Calculated properties

Task: estimate the LAK ΔSCF on r2SCAN geometries result for a Ti atom (bonded to 3 N at 2.07 to 2.13 Å, 1 O at 2.16 Å and 1 Hf at 3.43 Å; 2.0 Å from the defect's centre; in the electrode's outer plane that the polarization points away from) at an O vacancy (1.4 Å outside the electrode's outer plane that the polarization points away from) in a stack of TiN(111)/o-Hf0.5Zr0.5O2/TiN(111) capacitor (remark: atoms' shifts narrowly missed their lab check; one small model of the interface; the stack's own moments are left out).
Answer: Ti 2p3/2 CEBE (zero at EF, scale calibrated to one measured line) 454.65 eV and Ti 2p core-level shift relative to the mean binding energy inside the defect-free electrode -0.33 eV

Task: estimate the LAK on r2SCAN geometries result for an O atom (bonded to 1 In and 2 Ga; 3.83 Å from the defect) at an O vacancy (charge +2; the missing O was bonded to 1 In and 2 Ga; nearest metals Ga at 2.6 Å, In at 2.6 Å, Ga at 2.8 Å, Ga at 3.0 Å and Ga at 3.2 Å) in amorphous 1:4:1 indium-gallium-zinc oxide (remark: such values missed their lab check; a learned potential made the glass).
Answer: ¹⁷O quadrupole coupling constant (C_Q) 5.53 MHz

Task: estimate the r2SCAN result for polar o-Hf0.5Zr0.5O2 with 6.25% of the cations replaced by Ca and 3.12% of the O sites left vacant as compensation ((001) film at 0% biaxial strain, one quasi-random Hf15Zr15Ca2O62 cell, uniform polarization reversal through the tetragonal structure) (remark: not checked against measurements).
Answer: ΔEsw (switching barrier) 44.6 meV per formula unit, energy of the switched state relative to the initial state, with the dopant sites unchanged 38.5 meV per formula unit and spontaneous polarisation along c, taken as half the switched charge 41.5 μC/cm²

Q: What does PBEsol ΔSCF on r2SCAN+rVV10 geometries give for an I atom (bonded to Ti, and to 2 Rh of the surface) of intact adsorbed TiI4 on bare Rh(111) surface (coverage 1.01 per nm²) (remark: its lab check passed, but had no case like this; partly dissociated, with a bond stretched by over 18%; at best metastable, as a reacted form is lower)?
A: The BE(I 3d5/2) relative to the Fermi edge with single-line experimental calibration is 619.86 eV.

Task: estimate the HSE06 on r2SCAN geometries result for an O atom (bonded to 3 Ga at 1.85 to 1.90 Å) in a-InGaO (In:Ga = 1:2) (defect-free, quenched sample 3) (remark: such values missed their lab check; a learned potential made the glass).
Answer: ¹⁷O quadrupole coupling constant (C_Q) 5.95 MHz

Task: estimate the r2SCAN result for an O atom (bonded to 3 Ga at 1.86 to 1.90 Å) in amorphous Ga2O3 (defect-free, quenched sample 6) (remark: such values missed their lab check; a learned potential made the glass).
Answer: ¹⁷O quadrupole coupling constant (C_Q) 6.30 MHz and quadrupole asymmetry parameter η 0.13

Task: estimate the PBEsol ΔSCF on r2SCAN+rVV10 geometries result for an N atom (bonded to 2 C and Hf; one of 2 alike) of intact adsorbed Hf(NMe2)4 on hydroxylated monoclinic HfO2(001), with 7.6 bridging OH per nm² (coverage 0.95 per nm²) (remark: its lab check passed, but had no case like this; at best metastable, as a reacted form is lower).
Answer: N 1s core ionization energy (relative to the vacuum level of the surface with no adsorbate, calibrated using one experimental peak) 402.82 eV

Q: What does RPBE//rev-vdW-DF2 give for Co(CH2CHCH2)(CO)3* → Co(CH2CHCH2)(CO)2* + CO* over CoSi(100) terminated by Co and Si, Cl precoverage 6.4 nm⁻² (1.56 nm² cell) (remark: the barrier may be too high, as the path starts above the reactants' lowest state; the saddle has no imaginary mode on a rigid slab; the surface itself rearranges; the layer rearranges into a higher form than its reference, and a lower one may exist; the clean surface's value is doubtful)?
A: The transition-state energy relative to that on the clean surface, both referenced to the gas phase is 3.38 eV.

Q: What does r2SCAN ΔSCF give for S on C's site next to S on C's site in C [Fd-3m] (charge +2, atom: S with 3 C at 1.66 Å and 1 S at 2.22 Å, part of the defect) (remark: such values missed their lab check, which had only other elements; one k-point can split like atoms by about 0.3 eV)?
A: The S 2p XPS chemical shift vs. S on the C site (q = +2) is -3.35 eV, the initial-state contribution to the S 2p core-level shift relative to substitutional S on the C site in charge state +2 is -3.38 eV and the S 2p XPS shift due to final-state effects (referenced to sulfur substituting for carbon in the +2 charge state) is 0.03 eV.

Q: What does r2SCAN give for Cl_i migration in MoN [Pnma] (at rest Cl takes a site of N and pushes that atom out) (remark: not checked against measurements; the small cell strains the interstitial, raising its energy; the small cell strains the saddle, raising its energy; an unconverged hop may be higher; a lower path may have been missed)?
A: The classical energy barrier to three-dimensional migration (no ZPE) is 5.08 eV and the migration energy for three-dimensional diffusion including zero-point energy is 5.06 eV.

Task: estimate the r2SCAN+rVV10 result for the reaction O-H* + WF6 → O-WF5* + HF (first ligand exchange) on hydroxylated α-Al2O3 (0001) with terminal and bridging OH densities of 5.1 and 5.1 nm⁻² respectively (1.37 nm² cell).
Answer: saddle-point distance R(H···F) of the bond formed in the reaction 1.07 angstrom, saddle-point distance R(W···O) of the bond formed in the reaction 1.92 angstrom, saddle-point distance R(O···H) of the bond broken in the reaction 1.32 angstrom, saddle-point distance R(W···F) of the bond broken in the reaction 2.18 angstrom and lower bound on the imaginary frequency of the transition state 523 1/cm

Task: estimate the harmonic transition-state theory on RPBE//rev-vdW-DF2 result for the reaction Si2Cl6* → SiCl2SiCl3* + Cl* on Si-terminated tetragonal MoSi2(112) precovered with 1.8 C6H6 per nm² (1.65 nm² cell) (remark: may be too fast, as any rise to the separated fragments isn't counted).
Answer: log₁₀ of the reaction probability per gas-surface collision at 300 °C, without blocking by the layer -15.9

Task: estimate the PBEsol result for the band of the rock of NH2 bonded to Si (2 modes per cell) at the reacting site after the step N-H* + Mo(NtBu)2(NMe2)2 → N-Mo(NtBu)2(NMe2)* + HNMe2 on β-Si3N4(0001) functionalized with NH2 at 6.0/nm² and NH at 6.0/nm² (1.5 nm² cell) (remark: not checked against measurements; the product may have lower forms; rough, from few k-points).
Answer: sum of the two in-plane components of the infrared intensity per cell 120 km/mol

Task: estimate the LC-ωPBE-D3(BJ)/SMD//B3LYP-D4 result for H3PO4-assisted hydrolysis of the Si–Ge bond in the SiGe cluster model SiH3-GeH3 in aqueous solution (3 further explicit waters, etchant at 1 mol/L, direct path with no adduct) (remark: this method missed its lab check).
Answer: free energy of the pre-reaction complex with respect to the isolated reactants at 25 °C 27.2 kJ/mol, relative free energy of the first TS at 25 °C (Si–O formation, Si–Ge rupture and H transfer, separated reactants taken as zero) 133.2 kJ/mol, Gibbs free energy of the intermediate (bond cleaved, new group on the central atom) relative to the separated reactants at 25 °C 123.9 kJ/mol and ΔG of the product complex vs. separated reactants (25 °C) -28.6 kJ/mol

Task: estimate the r2SCAN+rVV10 result for InMe3 adsorbed on bare zinc-blende ZnS(110) (coverage 0.82 per nm², intact).
Answer: deformation energy of the surface 0.22 eV, energy cost of distorting the adsorbate from its free geometry to its adsorbed geometry 0.21 eV, E_int between the deformed adsorbate and surface -1.57 eV and non-local van der Waals contribution to the adsorption energy -0.39 eV

Q: What does DD-PBE0 on HSE06 geometries give for O_N-Mg_B in h-BN (at the measured lattice, charge +1, spin 1/2, about Cs symmetry, nucleus: N with 3 B at 1.44 to 1.45 Å, 2.43 Å from the atom with the most spin, mean of 2 alike, the higher in isotropic coupling's size of 2 such)?
A: The isotropic ¹⁴N hfcc is 5.35 MHz, the axial part b of the ¹⁴N hyperfine interaction (A∥ = a_iso + 2b) is 1.71 MHz, the e²Qq/h (¹⁴N) is 0.18 MHz and the local spin population from Voronoi analysis is 0.027 electrons.

Task: estimate the HSE06 result for S-substitutional Ta in freestanding ML 2H-WS2 (remark: the spin is unsure; such sites, shapes and spins missed their lab check).
Answer: net magnetic moment from spin at q = -1 2 μB

Task: estimate the r2SCAN result for a Si dangling bond (backed by two Si and one O) with added S near the interface of SiO2 on Si0.75Ge0.25(001) strained to Si (0.8 Å into the Si0.75Ge0.25 from interface 2) (remark: one site in one model; a metastable level in HSE06; a lower structure may be missing; the passivant also bonds to other atoms; the same calculation in HSE06 missed its lab check).
Answer: (+1/0) charge transition level above the VBM of Si0.75Ge0.25 0.19 eV and (0/-1) charge transition level above the VBM of Si0.75Ge0.25 0.16 eV

Task: estimate the HSE06 on r2SCAN geometries result for AlP (F-43m) with a substitutional tellurium concentration of 1.5×10²¹ cm⁻³ (6.25% of the phosphorus sublattice) (periodic array of neutral dopants, at the undoped r2SCAN lattice, no spin-orbit coupling) (remark: not checked against measurements).
Answer: folding-corrected band slope dE/dk at the Fermi surface relative to the undoped band's 1.06, spectral weight retained by the unfolded band at EF 87 %, Te band character at EF 4.7 % and Fermi-surface band character from the original atom on the dopant site, before substitution 2.6 %

Task: estimate the HSE06 result for W_Hf-Sr_Hf in HfZrO4 [Pc] (an ordered alloy, in its lowest form at each charge) (remark: not checked against measurements).
Answer: lowest eigenvalue of the elastic dipole tensor in charge state 0 (positive for lattice expansion) 8.8 eV, P2 (q = 0), elastic dipole tensor eigenvalue with P1 ≤ P2 ≤ P3 (positive for expansion) 13.3 eV and elastic dipole tensor, max. principal value (q = 0, > 0 for expansion) 16.1 eV

Task: estimate the HSE06 result for F_O-Al_Ge in alpha-quartz GeO2 [P3_121] (charge -1, spin 1/2, about C1 symmetry, nucleus: F with 1 Al at 1.73 Å, part of the defect, 2.29 Å from the atom with the most spin) (remark: this charge is never the stable one).
Answer: local spin population from Voronoi analysis 0.120 electrons, Ns↑ − Ns↓ in the atom's PAW sphere 0.008 electrons and integrated p spin density inside the atomic PAW sphere 0.077 electrons

Task: estimate the harmonic transition-state theory on RPBE//rev-vdW-DF2 result for the reaction CH3CNC(CH2)CH2* → CH3CNC(CH)CH2* + H* on Al/Cu-terminated θ-CuAl2(101) (remark: the surface itself rearranges).
Answer: log10(k1/s⁻¹), forward step, T = 200 °C -1.8, log10(k1/s⁻¹), forward step, T = 300 °C 0.8, log10(k1/s⁻¹), forward step, T = 400 °C 2.6 and base-10 logarithm of the per-site reverse rate constant in s⁻¹ at 300 °C and unit coverages 6.8

Q: What does r2SCAN+rVV10 give for RuCp2 adsorbed on GaAs(100)-(2×2), ending in As-S pairs (coverage 0.78 per nm², intact)?
A: The deformation energy of the surface is 0.00 eV, the energy cost of distorting the adsorbate from its free geometry to its adsorbed geometry is 0.02 eV, the E_int between the deformed adsorbate and surface is -0.67 eV and the non-local van der Waals contribution to the adsorption energy is -0.50 eV.

Task: estimate the HSE06 on r2SCAN+rVV10 geometries result for polar orthorhombic (Pca21) Hf0.5Zr0.5O2 with Sn on 6.25% of the cation sites ((111) film at -2% biaxial strain, one quasi-random Hf15Zr15Sn2O64 cell, lowest unconstrained path found for polarization reversal in 32 formula units).
Answer: calculated band gap (at the transition state) 5.56 eV

Q: What does r2SCAN+rVV10 give for the band of the Si-H stretch of SiH bonded to three Si (the 2nd highest in wavenumber of 3 such; 2 modes per cell) at the reacting site after the step Si-H* + Ir(acac)3 → Si-Ir(acac)2* + Hacac on H/Si(100)-(2×1) at 1 ML coverage (one H on each dimerized Si) (1.2 nm² cell) (remark: the product may have lower forms)?
A: The lowest harmonic frequency in the band is 2204 1/cm and the ν̃_harm of the band's highest-wavenumber component is 2219 1/cm.

Q: What does RPBE give for Ge at the coincidence-site interface joining Mo(110) to TiN(001) (one solute atom per 0.84 nm², matched at 12:10 surface cells, rotated by 26.2°, TiN strained by -1.9% and -4.1%) (remark: the same calculation in r2SCAN missed its lab check; an idealized interface, with no sites tried inside the TiN; the fracture surfaces are metastable)?
A: The Rice-Wang strengthening energy per solute atom (positive = strengthening, negative = embrittling), solute remaining on the TiN surface is 1.77 eV.

Q: What does LAK on r2SCAN geometries give for an In atom (bonded to 5 O and 1 H; to 6 O without the defect; 2.12 Å from the defect) at an O vacancy holding one H (charge +1; as H on metal; the missing O was bonded to 2 In and 2 Zn; nearest metals Zn at 1.9 Å, Zn at 1.9 Å, In at 2.1 Å, In at 2.5 Å and Zn at 3.7 Å) in amorphous In-Ga-Zn oxide (In:Ga:Zn = 3:1:1) (remark: such values missed their lab check, which had only other elements; a learned potential made the glass)?
A: The QCC C_Q for In-115 is -202 MHz.

Q: What does transition-state theory with Eckart tunneling on CCSD(T)//ωB97X-D3(BJ) give for the exchange reaction SnCl2(g) + SiF4(g) → SnClF(g) + SiClF3(g) (remark: not checked against measurements; its basis overbinds saddles with such heavy atoms, so the barrier is probably too low)?
A: The base-10 logarithm of the limiting high-pressure rate constant k∞ in cm³ molecule⁻¹ s⁻¹ at 100 °C is -24.4, the base-10 logarithm of the limiting high-pressure rate constant k∞ in cm³ molecule⁻¹ s⁻¹ at 200 °C is -22.2, the base-10 logarithm of the limiting high-pressure rate constant k∞ in cm³ molecule⁻¹ s⁻¹ at 300 °C is -20.8 and the base-10 logarithm of the limiting high-pressure rate constant k∞ in cm³ molecule⁻¹ s⁻¹ at 400 °C is -19.8.

Q: What does r2SCAN+rVV10 on rev-vdW-DF2 geometries give for an ordered monolayer of the amine C12H27N (R-NH2 → RNH2*, R = dodecyl) on clean iridium (111) surface (3.93 molecules per nm², 1 per cell) (remark: not checked against measurements)?
A: The work function of the surface without the monolayer is 5.63 eV.

Task: estimate the r2SCAN molecular dynamics result for the recoil ejection of ZrBr3 from the surface of m-ZrO2(-111) surface, modified from bare by replacing O with 2 Br (6.8 nm⁻²) (kick along the outward normal to the group ZrBr3 as a whole, which has 3 Zr-Br bonds to the surface and whose Zr lies 2.12 Å below the highest atom, 1.33 nm² cell at 0 K) (remark: not checked against measurements).
Answer: estimated outward kinetic energy Ek retained by ZrBr4 after ejection by a recoil of 3.914 eV 1.60 eV and estimated outward kinetic energy Ek retained by ZrBr4 after ejection by a recoil of 6.523 eV 3.55 eV

Task: estimate the rev-vdW-DF2 result for SiCl2I adsorbed on Sc/Si-terminated ScSi(010) (axes c < a < b) (remark: this method missed its lab check).
Answer: reaction energy of formation from gaseous HCl, SiH4, HI and H2 -4.93 eV

Q: What does r2SCAN give for an In atom (with a share of the trapped electrons; neighbours O at 2.15, 2.23, 2.26, 2.29 and 2.33 Å; nearest metal In at 3.05 Å; 2.22 Å from the defect) at an O vacancy holding one H (charge -1; as H on metal; the missing O was bonded to 4 In; nearest metals In at 1.9 Å, In at 2.2 Å, In at 2.4 Å, In at 2.4 Å and In at 3.4 Å) in In2O3 (amorphous) (remark: such values missed their lab check, which had only other elements; a learned potential made the glass; it may ionize in a larger cell; metals trap two of the electrons, and in HSE06 such forms are almost never as stable as charge +1; includes a lasting rearrangement of the glass; the sign means little, as η is near 1)?
A: The QCC C_Q for In-115 is 141 MHz and the quadrupole asymmetry parameter η is 0.91.